Simulation summary

Formula & Symmetry & Case & Functional & Remark & Result \\
\hline
MgScTe2I & I-4m2 & - & DFT (LDA) & doubtful: it includes the strain energy of another functional's geometry & ΔEf -0.9 eV/atom \\
ScGaN2 & P4/mmm & - & DFT-PBEsol & - & ΔEf -1.0 eV/atom \\
TiSiO4 & I41md & - & vdW-DF2 & - & effective mass of electrons 2.01 m₀ \\
YLuCl6 & - & sheet & DFT-PBEsol & - & computed direct gap Eg,dir 5.109 eV \\
CuAu-ordered CuInS2 & P-4m2, #115 & +2% uniaxial strain along [100] & DFT-PBE & doubtful & uniaxial stress (+ tensile, − compressive) 1.481 GPa \\
Li4Cl3Br & C2/m, #12 & - & DFT-PBEsol & - & shortest Li–neighbor distance in the first coordination shell 2.499 angstrom; longest Li–neighbour distance in the first coordination sphere 2.649 angstrom \\
Na2PdGeO4 & P-3m1, #164 & - & PET-OMat-S (machine-learned potential) & - & volume per atom 15 A^3/atom \\
Ba2ZnGe2O7 & P-421m & - & PBE0@PBE & - & computed direct gap Eg,dir 5.973 eV \\